4H-silicon carbide, fluorine on the carbon site adjacent to vanadium on the silicon site, 4H polytype, charge 0, spin 1, on the hexagonal site of Si and the quasi-cubic site of C, about Cs symmetry by DD-PBE0 on HSE06 geometries => total carbon spin population -0.01 electrons, total fluorine spin population 0.05 electrons, total silicon spin population 0.14 electrons, total vanadium spin population 1.82 electrons